Simulation summary

## amorphous InGaZnO4, O atom (bonded to 3 In, 1 Ga and 1 Zn; 3.89 Å from the defect) at interstitial H (charge +1; as a hydroxyl; nearest metals Zn at 2.2 Å, Ga at 2.4 Å, In at 2.7 Å, Ga at 2.8 Å and In at 2.9 Å)
DFT (r2SCAN) results
remark: not checked against measurements; a learned potential made the glass; without the cell's charged background, about 0.2 eV higher per unit of positive charge; with the core hole its sign may differ
O 1s binding energy shift in the initial-state approximation, relative to the O mean in the pristine film: 0.24 eV
initial-state O 1s core-level binding energy shift relative to the same atom in the defect-free structure: 0.15 eV